{"formula": "trigonal FrAg3S2", "sg": "P-3m1", "xc": "r2SCAN", "softest optical mode frequency at q = 0 (negative if unstable) [cm^-1]": 41.21, "average ε_∞": 4.310, "n_avg (long-wavelength limit, mean over directions)": 2.076, "double refraction (n_e − n_o)": -0.313}
{"formula": "hexagonal TiZrSnC", "sg": "P63mc", "xc": "MACE-MPA-0 (machine-learned potential)", "volume [A^3/atom]": 17}
{"formula": "rhombohedral WTiCN", "sg": "R3m", "case": "under 7.5 GPa pressure", "xc": "PBEsol", "electronic density of states near the Fermi level (within about 0.2 eV) [states/eV per atom]": 0.335, "average electron speed at the Fermi level [10⁵ m/s]": 6.365}
{"formula": "rhombohedral MgPb4S5", "sg": "R3m", "xc": "LDA", "orientationally averaged effective hole mass (harmonic average) [m_e]": 0.773}